Computed values

| Crystal | System | Method | Remark | QCC C_Q for Zn-67 [MHz] |
|---|---|---|---|---|
| low-density amorphous InGaZnO4 (5.53 g/cm³) | Zn atom (bonded to 4 O at 1.86 to 2.04 Å), defect-free, quenched sample 8 | r²SCAN with semicore states | such values missed their lab check; a learned potential made the glass | -27.0 |